DFT results

crystal, system, theory, remark, initial-state Ti 2p binding-energy shift (relative to the mean line inside the electrode) [eV]
TiN(001)/a-Ta2O5/TiN(001) (+5.2 O/nm²), model's only Ti atom bonded to five N in the electrode in a stack, PBEsol on r²SCAN geometries, atoms' shifts narrowly missed their lab check; one small model of the interface, 0.23